First-principles data

With optB88-vdW, we obtain for Mn3Ir in P63/mmc (-2.25% uniaxial strain along [1-100]) an average DOS within approximately ±0.2 eV of the Fermi level of 1.093 states/eV per atom.
Calculations on Ag2HOI in No. 62 with GGA-PBEsol yield a formation energy per atom of -0.40 eV per atom.